Simulation summary

crystal  space group  functional  softest optical mode frequency at q = 0 (negative if unstable) [cm^-1]
Ga6P2BiSb3  P3m1  SevenNet-0 (machine-learned potential)  23.67
monoclinic Ir4Co4Si3Ge  Pm, no. 6  PET-OMat-S (machine-learned potential)  79.92